With CCSD(T)//ωB97X-D3(BJ), we obtain for the gas-phase dissociative electron attachment e⁻ + AlH2(SiH3) → AlH2⁻ + SiH3 (remark: not checked against measurements) a thermochemical threshold Eth(0 K) of 1.86 eV.
Calculations on the gas-phase dissociative ionization e⁻ + PhNO2 → Ph⁺ + NO2 + 2 e⁻ (parent molecule: nitrobenzene) with CCSD(T)//ωB97X-D3(BJ) yield a thermochemical threshold Eth(0 K) of 11.38 eV.